Calculated properties

When (CH₃)₃CNH₂ on Mo(110) at an initial Cp coverage of 2.3 nm⁻² (cell cross-section 1.75 nm^2) is calculated with rev-vdW-DF2, the shortest N–Mo bond length between adsorbate and surface is 2.34 Å, the longest C–C bond in the adsorbed species is 1.54 Å and the adsorbate C–N bond length is 1.50 Å.